Relaxed structures from a DFT study of the Ga vacancy at the Ga core of the 90° Shockley partial in GaSb (F-43m)

They can include metastable forms and reference structures, such as a clean host or a free molecule. Learned potentials proposed many of the starting structures, and made any amorphous part.

The defect in the dipole's cell (Ga287Sb288, net moment 1 μB), relaxed in r2SCAN:
575
Lattice="21.2393 -21.3152 0.0118 23.7565 21.3152 -0.032 0 0 17.3492" pbc="T T T"
Sb 22.126 -18.205 0.021
Ga 24.602 -17.307 0.023
Sb 24.49 -14.65 0.013
Sb 16.974 -14.633 0.014
Ga 19.483 -13.74 0.016
Ga 26.956 -13.719 0.006
Sb 11.884 -11.092 0.024
Sb 19.442 -11.076 0.009
Sb 26.921 -11.077 -0.001
Ga 21.953 -10.197 0.005
Sb 21.981 -7.537 0.001
Ga 24.489 -6.65 -0.003
Ga 31.921 -6.709 0.011
Ga 9.32 -6.611 0.021
Ga 16.975 -6.597 -0.002
Sb 31.967 -4.058 0.01
Sb 24.605 -3.99 -0.007
Sb 9.243 -3.94 0.026
Ga 4.153 -3.105 0.026
Ga 1.242 0.452 0.045
Sb 8.273 3.106 -0.001
Sb 38.352 3.063 0.007
Ga 25.367 4.009 -0.012
Ga 40.848 4.021 -0.006
Sb 18.04 6.634 -0.014
Sb 33.097 6.604 0.023
Sb 25.497 6.667 -0.008
Ga 20.526 7.53 -0.015
Ga 28.02 7.548 -0.001
Ga 35.628 7.526 -0.004
Sb 20.564 10.185 -0.006
Sb 28.066 10.214 -0.002
Ga 15.613 11.035 0.017
Ga 23.051 11.094 -0.011
Ga 30.585 11.103 0.014
Sb 23.021 13.754 -0.011
Sb 30.568 13.776 0
Ga 18.056 14.567 -0.018
Ga 25.514 14.651 -0.01
Sb 25.412 17.311 -0.014
Ga 20.405 18.18 -0.015
Sb 3.79 -0.448 0.119
Ga 8.727 0.444 0.117
Ga 33.071 3.91 0.067
Sb 15.586 13.673 0.061
Ga 34.467 -3.265 0.184
Sb 34.986 -0.685 0.692
Ga 12.085 0.692 1.836
Sb 37.624 -0.659 1.919
Sb 16.054 -0.222 1.925
Sb 13.243 -3.866 2.029
Sb 30.628 -11.096 2.142
Ga 13.171 -6.552 2.108
Ga 15.833 -2.898 2.116
Sb 31.102 -0.501 2.115
Sb 23.71 -0.441 2.135
Ga 18.647 0.432 2.124
Ga 26.263 0.46 2.084
Ga 42.518 0.472 2.144
Sb 19.11 3.08 2.129
Sb 26.628 3.105 2.143
Sb 11.844 3.285 2.085
Ga 14.385 3.999 2.063
Ga 21.608 3.986 2.147
Ga 7.037 4.057 2.14
Sb 14.364 6.653 2.133
Ga 9.415 7.594 2.098
Sb 18.391 -18.191 2.182
Ga 20.881 -17.289 2.188
Sb 20.753 -14.636 2.18
Sb 28.191 -14.621 2.159
Ga 15.658 -13.789 2.182
Ga 23.246 -13.751 2.177
Sb 15.652 -11.099 2.174
Sb 23.201 -11.096 2.169
Ga 33.133 -10.3 2.152
Ga 10.621 -10.166 2.197
Ga 18.173 -10.189 2.178
Ga 25.691 -10.201 2.17
Sb 33.118 -7.672 2.159
Sb 10.634 -7.469 2.187
Sb 18.207 -7.512 2.176
Sb 25.714 -7.55 2.163
Ga 28.208 -6.671 2.156
Ga 20.738 -6.641 2.169
Sb 5.465 -3.966 2.202
Sb 20.853 -3.98 2.166
Sb 28.301 -4.016 2.155
Ga 38.006 -3.274 2.166
Ga 30.797 -3.16 2.181
Ga 23.381 -3.09 2.157
Ga 7.975 -3.021 2.233
Sb 4.603 3.1 2.181
Ga 36.935 3.861 2.168
Ga 29.2 3.964 2.155
Sb 21.751 6.644 2.155
Sb 29.292 6.639 2.159
Sb 36.886 6.571 2.158
Ga 16.84 7.528 2.156
Ga 31.837 7.502 2.205
Ga 24.249 7.555 2.157
Sb 16.85 10.167 2.179
Sb 24.301 10.216 2.161
Sb 31.867 10.197 2.18
Ga 19.326 11.069 2.162
Ga 26.806 11.113 2.163
Sb 19.289 13.72 2.164
Sb 26.79 13.777 2.162
Ga 21.763 14.628 2.159
Ga 29.3 14.682 2.17
Sb 21.654 17.283 2.151
Ga 24.123 18.191 2.152
Sb 23.781 20.852 2.166
Ga 35.591 -6.822 2.27
Ga 5.114 0.46 2.264
Sb 34.287 3.008 2.289
Sb 35.563 -4.19 2.371
Sb 7.721 -0.352 2.434
Ga 33.548 0.442 2.606
Sb 12.699 -0.459 4.127
Ga 12.039 -3.056 4.25
Sb 41.233 -0.465 4.249
Ga 29.868 0.443 4.236
Ga 38.657 0.451 4.202
Sb 24.482 -14.655 4.347
Sb 16.971 -14.648 4.345
Ga 19.482 -13.754 4.345
Ga 26.96 -13.765 4.343
Sb 19.446 -11.091 4.338
Sb 26.907 -11.12 4.335
Ga 29.388 -10.25 4.317
Ga 14.395 -10.157 4.334
Ga 21.955 -10.209 4.337
Sb 21.987 -7.55 4.329
Sb 29.382 -7.619 4.323
Sb 14.413 -7.463 4.31
Ga 31.884 -6.856 4.326
Ga 24.49 -6.655 4.329
Ga 16.949 -6.569 4.333
Sb 31.884 -4.238 4.323
Sb 24.605 -3.999 4.318
Sb 17.024 -3.888 4.318
Ga 19.6 -3.066 4.327
Ga 27.109 -3.107 4.318
Sb 27.378 -0.454 4.29
Sb 19.88 -0.416 4.326
Ga 15.263 0.4 4.333
Ga 1.26 0.46 4.333
Ga 22.458 0.453 4.311
Sb 15.439 3.084 4.3
Sb 22.843 3.099 4.309
Sb 38.321 3.096 4.321
Ga 17.927 3.975 4.304
Ga 25.374 3.999 4.31
Ga 40.845 4.007 4.31
Ga 10.638 4.165 4.304
Sb 18.033 6.63 4.33
Sb 25.505 6.664 4.319
Sb 10.647 6.776 4.271
Ga 20.52 7.527 4.322
Ga 35.628 7.507 4.338
Ga 13.149 7.556 4.303
Ga 28.029 7.554 4.322
Sb 13.132 10.189 4.32
Sb 20.56 10.179 4.327
Sb 28.082 10.227 4.326
Ga 23.045 11.09 4.329
Ga 30.605 11.134 4.339
Sb 23.013 13.746 4.328
Sb 30.613 13.821 4.334
Ga 18.056 14.589 4.342
Ga 25.503 14.64 4.327
Sb 25.39 17.297 4.322
Ga 20.412 18.197 4.315
Sb 22.131 -18.202 4.355
Ga 24.606 -17.303 4.361
Sb 11.883 -11.107 4.358
Ga 9.379 -6.522 4.367
Sb 39.22 -4.077 4.359
Sb 9.385 -3.815 4.377
Ga 4.12 -3.117 4.358
Sb 3.773 -0.456 4.361
Sb 30.432 3.059 4.351
Sb 8.198 3.227 4.35
Sb 33.091 6.591 4.405
Ga 15.624 11.021 4.356
Sb 15.606 13.65 4.4
Ga 34.293 -3.292 4.536
Ga 33.054 3.895 4.464
Ga 8.801 0.665 4.736
Sb 33.804 -0.698 5.06
Ga 11.047 0.66 5.821
Sb 31.152 -0.675 6.255
Sb 37.672 -0.506 6.435
Ga 42.499 0.457 6.424
Sb 11.82 3.155 6.404
Sb 18.363 -18.203 6.517
Ga 20.86 -17.304 6.522
Sb 20.739 -14.647 6.519
Sb 28.186 -14.611 6.53
Ga 23.236 -13.765 6.518
Ga 15.706 -13.741 6.514
Sb 15.676 -11.07 6.498
Sb 23.19 -11.109 6.51
Sb 30.628 -11.089 6.49
Ga 33.127 -10.271 6.504
Ga 10.621 -10.176 6.527
Ga 18.195 -10.182 6.501
Ga 25.68 -10.219 6.502
Sb 25.697 -7.57 6.499
Sb 33.116 -7.641 6.518
Sb 10.632 -7.481 6.532
Sb 18.224 -7.516 6.484
Ga 28.19 -6.709 6.494
Ga 13.17 -6.568 6.507
Ga 20.751 -6.646 6.493
Sb 28.253 -4.066 6.494
Sb 5.423 -4.009 6.52
Sb 20.869 -3.989 6.475
Sb 13.218 -3.881 6.503
Ga 30.745 -3.277 6.472
Ga 37.966 -3.172 6.507
Ga 7.915 -3.056 6.529
Ga 23.396 -3.095 6.485
Ga 15.817 -3.01 6.54
Sb 23.712 -0.445 6.467
Ga 26.23 0.476 6.467
Sb 4.589 3.113 6.525
Sb 19.119 3.087 6.487
Sb 26.605 3.118 6.488
Ga 14.306 4.017 6.468
Ga 21.628 3.982 6.482
Ga 29.158 3.999 6.488
Ga 37.041 3.988 6.528
Ga 7.032 4.069 6.543
Sb 21.752 6.643 6.491
Sb 14.332 6.659 6.478
Sb 29.275 6.664 6.5
Sb 36.952 6.657 6.504
Ga 16.822 7.522 6.499
Ga 24.254 7.542 6.489
Ga 31.812 7.539 6.54
Ga 9.419 7.596 6.462
Sb 16.846 10.163 6.525
Sb 24.298 10.203 6.495
Sb 31.857 10.219 6.517
Ga 19.328 11.056 6.497
Ga 26.803 11.091 6.496
Sb 19.302 13.702 6.496
Sb 26.773 13.754 6.495
Ga 21.765 14.642 6.495
Ga 29.278 14.647 6.497
Sb 21.66 17.301 6.489
Ga 24.132 18.206 6.491
Sb 23.81 20.87 6.471
Ga 35.6 -6.808 6.573
Sb 35.57 -4.176 6.643
Sb 7.331 -0.439 6.641
Ga 18.673 0.443 6.551
Ga 4.854 0.452 6.578
Sb 34.521 3.059 6.634
Sb 16.071 -0.354 6.729
Ga 35.241 0.487 6.941
Sb 11.049 -0.421 8.288
Ga 30.126 0.447 8.532
Ga 11.714 -3.019 8.573
Sb 20.019 -0.461 8.639
Sb 27.536 -0.454 8.571
Sb 41.397 -0.464 8.634
Ga 38.91 0.435 8.557
Ga 22.527 0.456 8.635
Sb 30.467 3.089 8.629
Ga 10.681 4.094 8.586
Sb 10.646 6.72 8.617
Ga 13.131 7.56 8.644
Sb 22.117 -18.204 8.696
Ga 24.591 -17.306 8.699
Sb 16.975 -14.635 8.689
Sb 24.486 -14.649 8.689
Ga 19.484 -13.741 8.69
Ga 26.953 -13.718 8.686
Sb 11.882 -11.099 8.7
Sb 19.443 -11.077 8.68
Sb 26.921 -11.076 8.676
Ga 14.406 -10.196 8.674
Ga 21.954 -10.2 8.677
Ga 29.409 -10.197 8.658
Sb 29.426 -7.556 8.667
Sb 14.449 -7.52 8.65
Sb 21.983 -7.541 8.669
Ga 24.491 -6.652 8.668
Ga 31.924 -6.715 8.683
Ga 9.302 -6.627 8.7
Ga 16.988 -6.647 8.668
Sb 31.969 -4.061 8.683
Sb 39.212 -4.101 8.653
Sb 9.212 -3.963 8.707
Sb 17.108 -3.99 8.654
Sb 24.607 -3.991 8.659
Ga 4.146 -3.105 8.703
Ga 19.659 -3.107 8.658
Ga 27.117 -3.096 8.657
Ga 1.232 0.452 8.722
Sb 8.267 3.106 8.676
Sb 22.852 3.103 8.656
Sb 38.353 3.063 8.682
Sb 15.52 3.237 8.666
Ga 33.069 3.907 8.74
Ga 25.374 4.008 8.659
Ga 40.849 4.02 8.67
Ga 18.002 4.051 8.66
Sb 33.096 6.601 8.697
Sb 18.067 6.685 8.669
Sb 25.497 6.666 8.665
Ga 28.018 7.544 8.673
Ga 35.627 7.521 8.671
Ga 20.551 7.562 8.663
Sb 13.128 10.184 8.652
Sb 20.575 10.209 8.67
Sb 28.061 10.208 8.672
Ga 15.613 11.045 8.693
Ga 23.061 11.107 8.664
Ga 30.578 11.093 8.689
Sb 15.587 13.681 8.736
Sb 23.024 13.763 8.664
Sb 30.554 13.763 8.676
Ga 18.058 14.574 8.656
Ga 25.515 14.654 8.665
Sb 25.408 17.312 8.662
Ga 20.408 18.184 8.66
Sb 3.773 -0.449 8.795
Ga 8.578 0.426 8.793
Ga 34.468 -3.265 8.858
Ga 14.938 0.681 8.993
Sb 34.986 -0.685 9.367
Ga 12.673 0.667 10.051
Sb 37.626 -0.658 10.594
Sb 13.237 -3.854 10.694
Sb 11.887 3.162 10.713
Sb 28.191 -14.625 10.837
Sb 23.2 -11.094 10.845
Sb 30.626 -11.092 10.819
Ga 33.13 -10.296 10.835
Ga 25.69 -10.198 10.846
Sb 33.118 -7.669 10.838
Sb 25.713 -7.547 10.839
Ga 20.744 -6.655 10.842
Ga 28.206 -6.666 10.833
Ga 13.178 -6.543 10.777
Sb 20.87 -3.995 10.841
Sb 28.298 -4.011 10.83
Ga 38.006 -3.273 10.841
Ga 23.395 -3.093 10.828
Ga 15.874 -3.044 10.803
Sb 31.095 -0.501 10.787
Sb 23.74 -0.444 10.799
Ga 18.921 0.447 10.839
Ga 26.283 0.461 10.751
Ga 42.524 0.474 10.826
Sb 19.151 3.104 10.831
Sb 26.635 3.107 10.816
Ga 36.934 3.859 10.843
Ga 7.03 4.05 10.812
Ga 21.646 3.999 10.83
Ga 29.204 3.966 10.829
Ga 14.3 4.153 10.801
Sb 29.294 6.641 10.833
Sb 36.885 6.569 10.833
Sb 21.764 6.655 10.832
Sb 14.359 6.76 10.833
Ga 9.413 7.599 10.775
Ga 16.855 7.561 10.84
Ga 24.26 7.561 10.834
Sb 24.304 10.22 10.836
Ga 19.334 11.088 10.839
Ga 26.809 11.114 10.839
Sb 19.295 13.734 10.84
Sb 26.788 13.777 10.838
Ga 21.768 14.637 10.835
Ga 29.296 14.679 10.848
Sb 21.657 17.29 10.828
Ga 24.126 18.196 10.83
Sb 18.39 -18.19 10.861
Ga 20.879 -17.288 10.867
Sb 20.752 -14.634 10.857
Ga 15.658 -13.793 10.859
Ga 23.245 -13.75 10.855
Sb 15.653 -11.104 10.852
Ga 10.624 -10.163 10.872
Ga 18.177 -10.201 10.856
Sb 10.639 -7.465 10.861
Sb 18.215 -7.528 10.858
Ga 35.591 -6.819 10.946
Sb 5.456 -3.971 10.879
Ga 30.796 -3.161 10.854
Ga 7.964 -3.028 10.92
Sb 16.432 -0.432 10.855
Sb 4.594 3.1 10.856
Ga 31.839 7.504 10.879
Sb 16.859 10.193 10.855
Sb 31.869 10.199 10.855
Sb 23.79 20.856 10.854
Sb 35.563 -4.188 11.047
Ga 5.081 0.458 10.95
Sb 34.285 3.007 10.964
Sb 7.667 -0.367 11.128
Ga 33.542 0.441 11.279
Sb 12.747 -0.378 12.57
Ga 12.091 -2.96 12.92
Sb 41.232 -0.465 12.926
Ga 29.866 0.444 12.912
Ga 38.656 0.451 12.878
Sb 15.45 3.08 12.921
Ga 10.671 4.124 12.895
Sb 10.656 6.747 12.926
Sb 22.132 -18.201 13.035
Ga 24.607 -17.303 13.038
Sb 24.483 -14.654 13.025
Sb 16.971 -14.648 13.023
Ga 19.481 -13.753 13.024
Ga 26.96 -13.765 13.017
Sb 11.885 -11.103 13.033
Sb 19.446 -11.09 13.02
Sb 26.907 -11.12 13.01
Ga 21.955 -10.207 13.015
Ga 29.387 -10.248 12.994
Ga 14.396 -10.15 13.009
Sb 29.38 -7.617 13
Sb 14.417 -7.454 12.984
Sb 21.986 -7.549 13.01
Ga 31.883 -6.855 13.005
Ga 24.489 -6.651 13.006
Ga 16.961 -6.586 13.022
Ga 9.394 -6.499 13.038
Sb 31.882 -4.237 13
Sb 39.22 -4.075 13.036
Sb 24.605 -3.996 12.999
Sb 17.054 -3.913 13.031
Sb 9.425 -3.789 13.04
Ga 4.124 -3.116 13.038
Ga 19.629 -3.077 13.003
Ga 27.109 -3.103 12.996
Sb 20.021 -0.437 13.049
Sb 27.375 -0.449 12.971
Ga 1.269 0.462 13.028
Ga 22.555 0.455 13.004
Sb 22.869 3.106 12.995
Sb 30.431 3.061 13.027
Sb 38.32 3.096 12.997
Sb 8.215 3.218 13.012
Ga 17.929 3.976 13.002
Ga 25.391 4.006 12.988
Ga 40.844 4.007 12.988
Sb 18.041 6.632 13.002
Sb 25.515 6.671 12.996
Ga 20.526 7.531 12.999
Ga 35.629 7.51 13.013
Ga 13.14 7.577 13.011
Ga 28.037 7.561 12.998
Sb 13.126 10.205 13.016
Sb 20.564 10.183 13.001
Sb 28.089 10.235 13.002
Ga 15.623 11.026 13.034
Ga 23.048 11.093 13.005
Ga 30.612 11.144 13.014
Sb 23.015 13.75 13.004
Sb 30.625 13.833 13.007
Ga 18.057 14.592 13.019
Ga 25.505 14.643 13.004
Sb 25.393 17.299 13
Ga 20.412 18.198 12.991
Sb 3.786 -0.454 13.069
Ga 15.272 0.385 13.062
Ga 33.053 3.896 13.139
Sb 33.091 6.593 13.081
Sb 15.606 13.654 13.077
Ga 34.291 -3.291 13.213
Ga 8.81 0.651 13.393
Sb 33.8 -0.697 13.736
Ga 11.129 0.722 14.333
Sb 31.149 -0.673 14.932
Sb 11.844 3.189 15.041
Ga 30.742 -3.275 15.149
Sb 37.667 -0.506 15.109
Ga 42.497 0.457 15.102
Ga 14.364 3.947 15.145
Ga 9.429 7.58 15.116
Sb 18.364 -18.203 15.194
Ga 20.861 -17.304 15.2
Sb 20.74 -14.646 15.197
Sb 28.193 -14.614 15.201
Ga 23.237 -13.763 15.194
Ga 15.705 -13.736 15.19
Sb 15.675 -11.063 15.174
Sb 23.189 -11.107 15.187
Sb 30.632 -11.1 15.16
Ga 33.125 -10.266 15.194
Ga 10.627 -10.16 15.201
Ga 18.193 -10.177 15.185
Ga 25.679 -10.217 15.177
Sb 25.696 -7.568 15.176
Sb 33.113 -7.637 15.201
Sb 10.648 -7.461 15.201
Sb 18.224 -7.51 15.179
Ga 28.188 -6.707 15.171
Ga 20.751 -6.64 15.176
Ga 13.182 -6.525 15.172
Sb 28.25 -4.065 15.172
Sb 5.441 -4 15.194
Sb 20.869 -3.984 15.171
Sb 13.257 -3.829 15.167
Ga 37.964 -3.172 15.183
Ga 7.943 -3.06 15.192
Ga 23.396 -3.092 15.168
Ga 15.847 -2.88 15.209
Sb 23.732 -0.444 15.185
Ga 18.679 0.437 15.179
Ga 26.243 0.479 15.163
Sb 4.604 3.114 15.198
Sb 19.132 3.084 15.169
Sb 26.611 3.122 15.171
Ga 21.628 3.989 15.159
Ga 29.163 4.004 15.166
Ga 37.04 3.99 15.203
Ga 7.049 4.066 15.202
Sb 14.349 6.614 15.156
Sb 21.759 6.647 15.165
Sb 29.28 6.669 15.177
Sb 36.952 6.659 15.179
Ga 16.821 7.514 15.171
Ga 24.259 7.547 15.165
Ga 31.817 7.546 15.216
Sb 16.846 10.157 15.198
Sb 24.302 10.207 15.17
Sb 31.864 10.229 15.191
Ga 19.328 11.05 15.171
Ga 26.808 11.098 15.171
Sb 19.301 13.698 15.172
Sb 26.781 13.76 15.17
Ga 21.764 14.639 15.17
Ga 29.288 14.655 15.171
Sb 21.659 17.299 15.165
Ga 24.131 18.205 15.168
Sb 23.807 20.868 15.152
Ga 35.598 -6.808 15.25
Sb 35.568 -4.177 15.319
Sb 7.41 -0.436 15.348
Ga 4.911 0.457 15.273
Sb 34.52 3.061 15.309
Sb 16.093 -0.198 15.472
Ga 35.238 0.487 15.616
Sb 11.289 -0.369 16.918
Ga 30.129 0.449 17.214
Ga 38.904 0.435 17.23
Ga 10.674 4.102 17.22
Ga 14.406 -10.18 17.346
Ga 29.412 -10.206 17.327
Sb 29.427 -7.562 17.339
Sb 14.446 -7.499 17.32
Sb 39.21 -4.106 17.327
Sb 17.081 -3.926 17.339
Ga 19.636 -3.073 17.338
Ga 27.115 -3.095 17.337
Ga 11.762 -3.013 17.263
Sb 27.542 -0.455 17.262
Sb 41.388 -0.469 17.306
Sb 19.959 -0.427 17.336
Ga 22.481 0.457 17.33
Sb 15.493 2.892 17.283
Sb 22.844 3.102 17.334
Sb 30.469 3.091 17.306
Ga 17.882 3.984 17.316
Sb 10.653 6.726 17.284
Ga 13.152 7.527 17.314
Sb 13.134 10.16 17.329
